DFT results

monolayer NbOI2 in the NbOI2-type structure, at +2% biaxial strain, uniform polarization reversal at fixed lattice, s is the path length over all atoms; r2SCAN+rVV10 (remark: not checked against measurements); energy relative to the start at s = 0.07 Å 5.3 meV per 8-atom cell; energy relative to the start at s = 0.13 Å 37.0 meV per 8-atom cell; energy relative to the start at s = 0.21 Å 68.7 meV per 8-atom cell; energy relative to the start at s = 0.31 Å 25.8 meV per 8-atom cell; energy relative to the start at s = 0.38 Å 9.9 meV per 8-atom cell